Simulation summary

The reaction BH2* → BH* + H* (decomposition of an adsorbed fragment; the group's H moves to a surface C atom that is two bonds from its site) at two neighbouring top atoms (C-BH2 and bare C) on otherwise H-terminated (111) face of diamond (simulation box cross-sectional area: 0.88 nm2) was studied in r2SCAN+rVV10, where its length of the newly formed H–C bond in the product equals 1.11 Å.